Calculated properties

According to r²SCAN, Ac2ZnGe (Fm-3m) (on the lattice of Ac2ZnSn) has an elastic constant C44 of 18.58 GPa, a Poisson's ratio (Hill average) of 0.276, a longitudinal speed of sound in a polycrystal of 2.747 km/s, a transverse speed of sound in a polycrystal of 1.528 km/s and an elastic Debye temperature of 158.9 K.

At the GGA-PBE level, LaAlO₃ (No. 140) (remark: without LO-TO splitting) shows a top optical phonon of 730 cm⁻¹.

According to PBEsol+D3(BJ)-ATM, ThO2 (Fm-3m) (-1% biaxial strain in the (001) plane) (remark: doubtful) has a mean electron mass of 1.40 electron masses.

At the GGA-PBEsol level, NiZnInSb (P3m1) (+0.5% biaxial strain in the (0001) plane) shows a calculated band gap of 0.0 eV.

At the LDA level, Sn₄S₅Se₃ (No. 156) (+3% (0001) biaxial strain, out-of-plane dimension fixed) shows a hole mass (harmonic mean over directions) of 0.658 m_e, an energy relative to the unstrained cell of 19.49 meV/atom and a mean in-plane stress, positive in tension of 4.254 GPa.

According to GGA-PBE, Lu₂Hf₂Ni₃As₈ (No. 115) has a volume of 18 Å³ per atom.

According to GGA-PBEsol, MnCrGa₂ (No. 225) (+2.25% shear, axes [110] and [001]) has a net moment of 1.0 μB per atom.

According to GLLB-SC, Ge₂SSe (No. 11) (-2.4% uniaxial deformation along [100]) has a mean electron mass of 0.27 electron masses.

At the GGA-PBEsol level, La₂FeAlO₆ (No. 123) shows a density of states within about 0.2 eV of the Fermi level of 0.259 states/eV per atom, a spin polarisation near the Fermi level of -58.04 % and a largest spin moment on one atom of 2.201 μB.

According to revPBE, RbNiI₃ (No. 194) has a calculated band gap of 0.5 eV.

According to GFN1-xTB (tight binding), NbW₂ReSe₈ (No. 25) (remark: doubtful: it relaxed to a cell whose proportions differ from the given one's by over 8%) has a lowest optical phonon at the zone centre (negative if imaginary) of 21.95 cm⁻¹.

According to PET-OMat-S (machine-learned potential), YHfFe₄ (No. 216) has a bulk modulus of 90 GPa.